{"compound": "Bi2WO6 (bismuth tungsten oxide)", "space_group": "#136", "system": "neutral Bi(W) defect, 36 atoms/cell", "method": "DFT (r2SCAN)", "mean radial shift ⟨Δr⟩ of the defect's first neighbours (negative if inward) [Å]": 0.176, "maximum host-atom displacement [Å]": 0.202}
{"compound": "IrCo14Ni", "space_group": "P4/mmm", "system": "neutral Ir-on-Co antisite (site 2 of 5), 32-atom cell", "method": "DFT-PBEsol", "mean radial shift ⟨Δr⟩ of the defect's first neighbours (negative if inward) [Å]": 0.042, "maximum host-atom displacement [Å]": 0.042}
{"compound": "chromium titanium tungsten nitride Cr2TiW2N5", "space_group": "#156", "system": "neutral V(W) defect (site 1 of 2), 40 atoms/cell", "method": "DFT (r2SCAN)", "mean radial shift ⟨Δr⟩ of the defect's first neighbours (negative if inward) [Å]": 0.067, "maximum host-atom displacement [Å]": 0.417}
{"compound": "barium zinc gallium silicide Ba2Zn4Ga3Si", "space_group": "#115", "system": "neutral V(Zn) defect (site 3 of 3), 30 atoms/cell", "method": "DFT (r2SCAN)", "mean radial shift ⟨Δr⟩ of the defect's first neighbours (negative if inward) [Å]": -0.183, "maximum host-atom displacement [Å]": 0.625}